DFT results

Formula & Symmetry & System & Method & Remark & Result \\
\hline
Ru1 Sc2 Zn4 & P4/nmm, no. 129 & - & TM & - & electronic density of states near the Fermi level (within about 0.4 eV) 0.285 states/eV per atom \\
(110)-oriented Ba1 Ca2 Mg1 surface & P4/mmm, no. 123 & t_film = 5.5 Å & r²SCAN & - & electronic density of states near the Fermi level (within about 0.2 eV) 1.338 states/eV per atom \\
Ga1 Pt1 Sc1 & P-6m2, no. 187 & neutral vacancy on the Ga sublattice, 36-atom host supercell & r²SCAN & doubtful: the cells may differ in a second way, such as a distortion that only some of them made, so their differences needn't come from the stated change & greatest distance moved by any host atom 0.411 Å \\
Mg2CdZnTe4 & Pmm2 & neutral Te vacancy (next to 2 Cd and 2 Mg), 32-atom cell, from the pure elements & HSE06 & - & formation enthalpy 3.1 eV \\
Li1 O6 Ru1 Sr2 & Fm-3m, no. 225 & neutral vacancy on the Ru sublattice, 40-atom host supercell & r²SCAN & - & average outward movement of the atoms coordinating the defect site 0.082 Å; greatest distance moved by any host atom 0.250 Å \\
Ir1 O6 Sc3 & R-3, no. 148 & neutral vacancy on the Ir sublattice (site 1 of 2), 40-atom host supercell & DD-RSH-CAM & doubtful & calculated largest gap near E_F 2.668 eV \\
Ba2LaCu5S6 & C2/m & N substituting for S (3-fold site), 1 in 12 & PBEsol & doubtful: it relaxed to a cell whose proportions differ from the given one's by over 8% & calculated largest gap near E_F 0.714 eV; calculated gap between the highest occupied and lowest unoccupied levels 0.000 eV \\
(11-20)-oriented Al1 In1 La1 surface & P-6m2, no. 187 & t_film = 9.5 Å & PBEsol & - & avg. NN distance r_NN 2.958 Å; slab thickness between the outermost nuclei 7.539 Å; closest atom–atom distance 2.747 Å \\
Ni3Ti-type TiPt3 & - & La on the Ti site (site 2 of 2), substitution level 1/8 & HSE06 & - & energy of substitution 1.0 eV \\
LaCuZnGa2 & I-4m2 & - & HSE06 & - & electronic density of states near the Fermi level (within about 0.4 eV) 0.331 states/eV per atom \\
ordered W0.75Mo0.25 & Fm-3m, no. 225 & neutral vacancy on the W sublattice (next to 4 Mo and 4 W), 32-atom host supercell & HSE06 & doubtful & electronic density of states near the Fermi level (within about 0.4 eV) 0.356 states/eV per atom \\
Cu4 In1 Mn1 & P6_3mc, no. 186 & - & optPBE-vdW & - & total magnetic moment per atom 0.7 μB/atom \\